Computed values

RPBE//rev-vdW-DF2 run on reaction Mo(PhEt)2* → Mo(cyclo[C(CHCH3)CHCHCHCHCH])(PhEt)* + H* on Mo(321) precovered with 7.8 O per nm², 1.67 nm² cell, PhEt: ethylbenzene (remark: it binds differently on the clean surface) finished: change in apparent activation energy relative to the clean surface, both measured from the gas phase = 3.61 eV
RPBE//rev-vdW-DF2 run on surface step CoH(PF₃)₄(ads) → CoH(PF₃)₃(ads) + PF₃(ads) on Co/Si-terminated CoSi(100) with a preadsorbed PF₃ coverage of 2.6 nm⁻², slab area 1.56 × 10⁻¹⁴ cm² per cell (remark: an earlier saddle may be higher; the clean surface's value is doubtful) finished: change in apparent activation energy relative to the clean surface, both measured from the gas phase = -0.31 eV
RPBE//rev-vdW-DF2 run on reaction Ru(dmpd)2* → Ru(CH3C(CH)CHC(CH2)CH3)(dmpd)* + H* on Ru(0001) precovered with 10.1 H per nm², 1.59 nm² cell, dmpd: 2,4-dimethylpentadienyl (remark: the search may have missed a lower arrangement of the layer) finished: change in apparent activation energy relative to the clean surface, both measured from the gas phase = 0.40 eV
RPBE//rev-vdW-DF2 run on reaction RhCp(CO)2* → Rh(CO)2* + (Cp)* on Rh(211) precovered with 11.2 H per nm², slab area 1.78 × 10⁻¹⁴ cm² per cell (remark: only an estimate, as no saddle converged; the clean surface's value is doubtful) finished: change in apparent activation energy relative to the clean surface, both measured from the gas phase = 1.69 eV
rev-vdW-DF2 run on NbBr₅(ads) → NbBr₄(ads) + Br(ads) on NbSi₂(101̄2) (Si termination, Nb precoverage 16.9 nm⁻²), slab area 1.53 × 10⁻¹⁴ cm² per cell (remark: this method missed its lab check on clean surfaces' barriers; the surface itself rearranges; counts from the reactant's rearranged layer; the layer is metastable; the clean surface was searched harder than the layer; only an estimate, as no saddle converged; the clean surface's value is doubtful; the top lies below the separated reactants or products) finished: change in apparent activation energy relative to the clean surface, both measured from the gas phase = -3.94 eV
r2SCAN+rVV10//rev-vdW-DF2 run on reaction SiH2Cl2* → SiH2Cl* + Cl* on Si-terminated C54-TiSi2(111) precovered with 3.9 (Cp) per nm², slab area 1.82 × 10⁻¹⁴ cm² per cell (remark: the same calculation in rev-vdW-DF2 missed its lab check on clean surfaces' barriers; the layer has a lower arrangement that the search missed; the barrier may be too high, as the path starts above the reactants' lowest state; only an estimate, as no saddle converged; it binds differently on the clean surface; the clean surface's cell may differ in width; the clean surface's value is doubtful; further bonds break past the saddle) finished: change in apparent activation energy relative to the clean surface, both measured from the gas phase = 1.18 eV
r2SCAN+rVV10//rev-vdW-DF2 run on the reaction HCOOH* → COOH* + H* on Ir(211) precovered with 12.8 F per nm², 1.09 nm² cell (remark: the same calculation in rev-vdW-DF2 missed its lab check on clean surfaces' barriers; the layer rearranges into a higher form than its reference, and a lower one may exist; the clean surface's value is doubtful) finished: change in apparent activation energy relative to the clean surface, both measured from the gas phase = 1.09 eV
RPBE//rev-vdW-DF2 run on the reaction Ni(tmeda)Cl2* → Ni(tmeda)Cl* + Cl* on Ni/Si-terminated NiSi(111) precovered with 5.2 CH3 per nm², 1.54 nm² cell, tmeda: tetramethylethylenediamine (remark: DFT didn't follow the whole path; may be bound too weakly, as this method favours another spin; it binds differently on the clean surface) finished: change in apparent activation energy relative to the clean surface, both measured from the gas phase = 2.66 eV
RPBE//rev-vdW-DF2 run on the reaction WBr5* → WBr4* + Br* on Si-terminated tetragonal WSi2(112) precovered with 5.6 Br per nm², 1.24 nm² cell (remark: the layer has a lower arrangement that the search missed; the surface itself rearranges; the layer rearranges into a lower form than its reference; it binds differently on the clean surface) finished: change in apparent activation energy relative to the clean surface, both measured from the gas phase = 6.00 eV